DFT results

## Sc2Rh4TlAl (P4/mmm, no. 123)
DFT-PBEsol results
cell volume per atom: 15.5 Å³/atom

## VWPd (P4/nmm)
GAM results
cell volume per atom: 15.0 Å³/atom

## Sr3MgIn2 (P2/m, no. 10)
HSE03 results
cell volume per atom: 34.7 Å³/atom

## Ag4Hg2Ge2TeS3Se4 (P1)
DFT-PBEsol results
cell volume per atom: 25.0 Å³/atom

## CsAgRuBrCl5 (P1, no. 1)
DFT-PBEsol results
cell volume per atom: 31.7 Å³/atom

## ordered In0.2Ga0.8P0.2As0.8 (Imm2, no. 44)
DFT-PBEsol results
cell volume per atom: 23.2 Å³/atom

## ordered CdSe0.25S0.75 (Amm2, no. 38)
PET-OMAD-S (machine-learned potential) results
cell volume per atom: 25.6 Å³/atom

## Cu2Sn2P3Sb (C2)
DFT-PBEsol results
cell volume per atom: 22.5 Å³/atom